Si3GeC4 in P-43m, cubic; r²SCAN; ρ: 3.973 g/cm³; mean nearest-neighbor separation: 1.900 angstrom; lattice parameter along the a axis: 4.408 angstrom; mean Si–neighbor distance (4 nearest neighbors): 1.892 angstrom; mean Ge–neighbor distance (4 nearest neighbors): 1.962 angstrom
Ga2BN2Sb in Cm, monoclinic; GGA-PBEsol; ρ: 5.516 g/cm³; mean nearest-neighbor separation: 1.832 angstrom; lattice parameter along the a axis: 13.35 angstrom; unit cell dimension b: 2.903 angstrom; lattice constant c: 4.813 angstrom; conventional unit cell angle β: 104.5 °